Computed values

formula, symmetry, system, method, electron work function [eV]
W7Ag (010) surface, Cmmm, film thickness 4.4 Å, vdW-DF3-opt1, 4.73
iridium monoboride (IrB), Cmcm, "(100) surface, film thickness 10.1 Å", LDA, 5.31
TiAu, -, "(100)-oriented film, ~14 Å thick, outermost Au replaced by Ag", PBEsol, 4.43
Sc2HfIn3 (110) surface, P4/mmm, film thickness 8.9 Å, HSE06, 3.78
IrGe2, Fm-3m, "(110) surface, 16.7 Å film", PBEsol, 4.74
Sc6MoAs2 (10-10) surface, P-62m, film thickness 18.8 Å, r2SCAN, 2.80
orthorhombic bismuth manganite (001) surface, -, film thickness 10.8 Å, PBEsol, 4.26
Rh5Al, -, "(101)-oriented film, slab thickness ca. 11 Å, Miller indices {331} referred to the underlying cubic lattice", HSEsol, 4.70
Sc4Co2Au (0001) surface, R-3m, film thickness 21.3 Å, r2SCAN+rVV10, 2.81
BaPtNiAl5 (100) surface, Imm2, film thickness 10.3 Å, r2SCAN+rVV10, 3.85
Ti3In, Pmmn, "(100) surface, 11.8 Å film", r2SCAN+rVV10, 4.40
LaAuZn2In, I-4m2, "(100) surface, 4.4 Å film", r2SCAN, 3.93